Computed values

## enargite-type copper thiophosphate, B(P) center, 1 in 4
DFT-HSE06 results
calculated widest gap near the Fermi level: 2.210 eV
calculated gap between filled and empty levels: 0.000 eV

## rock-salt GaN (Fm-3m), (110) surface, 7.5 Å film
DFT-HSE06 results
electron affinity: 4.81 eV
observed: GaN (wurtzite, P63mc): electron affinity = 4.1 eV (298 K)

## PdSe2, (11-20) film, about 8 Å thick, with Mo for the outermost Pd
DFT-HSE06 results
calculated band gap: 0.00 eV

## MgCaP2Se6 (R3), free-standing 2D crystal, 2 layers
rVV10 results
cleavage energy: 0.33 J/m2

## Zn2Si3O8 (C2/m), H(O) center (site 1 of 4), 1 in 24
DFT-PBEsol results
net spin moment of the cell: 1 μB
largest spin moment on one atom: 0.064 μB

## Na2SrThTe4 (P2/m), S substituting for Te (next to 3 Na, 1 Sr and 2 Th), 1 in 16
DFT-HSE06 results
calculated widest gap near the Fermi level: 1.946 eV
calculated gap between filled and empty levels: 1.946 eV

## In3Ti (I4/mmm)
DFT-PBEsol results
bulk modulus: 84 GPa

## In4P3Sb (R3m), neutral V(P) center (site 3 of 3), 32-atom cell
mBEEF results
remark: doubtful
net spin moment of the cell: 0.482 μB
largest spin moment on one atom: 0.057 μB

## CoSc2Si2 (P4/mbm), (100)-oriented surface, 6.1 Å film
DFT-HSE06 results
calculated band gap: 0.00 eV

## MnFe3Co2 (Cmmm), (010) surface, 11.9 Å film
MEAM (force field) results
surface energy: 2.23 J/m2

## Ba2GeNAs (P2_1/m), (010)-oriented surface, 8.4 Å film
optPBE-vdW results
electron affinity: 2.71 eV

## ZnRaPF (P4/nmm), Ba(Ra) center, 12.5% Ba
HISS+SOC results
calculated widest gap near the Fermi level: 1.322 eV
calculated gap between filled and empty levels: 1.322 eV

## RhIr4La2Ge3 (P-4m2), neutral La(Ir) center (site 3 of 3), 30-atom cell, from the pure elements
DFT-r2SCAN results
defect formation energy: 1.73 eV

## palladium selenite (PdSeO3), P(O) center (3-fold site) in a sheet, 1 in 18
HSE03 results
calculated widest gap near the Fermi level: 1.800 eV
calculated gap between filled and empty levels: 1.800 eV
net spin moment of the cell: 1 μB
largest spin moment on one atom: 0.168 μB

## AlGaS3 (Cmc2_1), free-standing 2D crystal, 2 layers
HSE06+D3 results
calculated band gap: 3.79 eV

## BaSrMnO4 (I4mm), Pb substituting for Sr, 1 in 4
DFT-HSE06 results
calculated widest gap near the Fermi level: 1.737 eV
calculated gap between filled and empty levels: 1.737 eV
net spin moment of the cell: 0.000 μB
largest spin moment on one atom: 2.719 μB

## SrHfO3 (R-3c)
DFT-HSE06 results
calculated widest gap near the Fermi level: 5.760 eV
calculated gap between filled and empty levels: 5.760 eV
observed: SrHfO3 (cubic perovskite, Pm-3m): band gap = 6.1 eV

## IrY2LaO7 (Cmcm)
SevenNet-0 (machine-learned potential) results
energy of formation: -2.71 eV/atom

## SnSi3CGe3 (Amm2), (010) surface, 12.3 Å film
DFT-HSE06 results
remark: doubtful: it includes the strain energy of another functional's geometry
surface energy: 0.46 J/m2

## FeVTa2 (P4/mmm)
DFT (LDA) results
remark: doubtful: it includes the strain energy of another functional's geometry
energy of formation: -0.16 eV/atom

## blossite (copper pyrovanadate)
WC results
remark: not the ground state
net moment: 0.18 μB/atom

## CdMgS2 (P3m1), neutral V(Mg) center (site 2 of 3), 48-atom cell, from the pure elements
DFT-PBEsol results
defect formation energy: 5.89 eV

## CdSiP2 (I-42d)
DFT-HSE06 results
volume: 21.2 Å³/atom

## AgNiSr3 (C2/m)
DFT-r2SCAN results
density of states within about 0.2 eV of the Fermi level: 0.807 states/eV per atom

## indium monosulfide (InS) (Pnnm), Ga(In) center, 1 in 16
r²SCAN+rVV10 results
substitution energy: 0.13 eV

## Mg3S2Se (Immm), (010) surface, 5.3 Å film
DFT-r2SCAN results
ionization energy: 5.49 eV

## AlPd2Sc4 (R-3m), (0001)-oriented surface, 14.7 Å film
DFT-HSE06 results
density of states within about 0.2 eV of the Fermi level: 0.450 states/eV per atom

## SnSrK2Br6 (R3)
DFT-HSE06 results
calculated widest gap near the Fermi level: 4.169 eV
calculated gap between filled and empty levels: 4.169 eV

## Ca2RhGeSn (C2/m), (010) surface, 8.8 Å film
DFT-HSE06 results
work function: 3.31 eV

## Pb2MgGeS4 (Pmm2)
DFT-r2SCAN results
calculated band gap: 0.41 eV

## CaZnOS (P63mc), (11-20) surface, 3.7 Å film
DFT-r2SCAN results
electron affinity: 2.06 eV

## MoSc2O6 (P4_2/mnm)
SCAN+rVV10 results
hole mass (harmonic mean over directions): 2.238 m_e